Calculated properties

the reaction Ru(dmbd)(CO)2* → Ru(dmbd)(CO)* + CO* on Ru(10-15), dmbd: 2,3-dimethylbutadiene by harmonic transition-state theory on rev-vdW-DF2 (remark: this method missed its lab check on barriers; a bond is so stretched that an adsorbate may be little more than its pieces; the barrier may be far too high, as the path may not begin at the reactant's lowest pose; the path may not begin at the reactant's pose) => log10 k_fwd (s⁻¹) at 200 °C 7.0, log10 k_fwd (s⁻¹) at 300 °C 7.9, log10 k_fwd (s⁻¹) at 400 °C 8.6